Simulation summary

## substrate-free 1L black phosphorus (phosphorene) with one adsorbed H atom
r²SCAN+rVV10 results
remark: not checked against measurements
neutral-state formation energy with gaseous H2 as the reference phase: 0.96 eV

## interstitial H inside the layer in free-standing monolayer 2H-MoS2
hybrid DFT (HSE06) results
remark: the same atoms are lower as another defect; not checked against measurements
neutral-state formation energy with gaseous H2 as the reference phase: 1.85 eV

## through-layer Se divacancy on neighbouring sites of the two faces of free-standing single-layer 1T-PtSe2
r²SCAN+rVV10 results
remark: depends on the cell's size; not checked against measurements
energy of formation when neutral, from solid selenium: 4.58 eV
E_f (q = 0, Pt-rich): 3.52 eV
E_f (q = 0, Se-rich): 4.58 eV

## WSe2 (2H, freestanding monolayer, 4% biaxial tension) with O in place of one Se atom
r²SCAN+rVV10 results
remark: a lower bound, as the guest's own compounds aren't counted; not checked against measurements
neutral dopant formation energy in W-rich conditions with O2(g) as the O reference: -1.85 eV
neutral dopant formation energy in Se-rich conditions with O2(g) as the O reference: -1.11 eV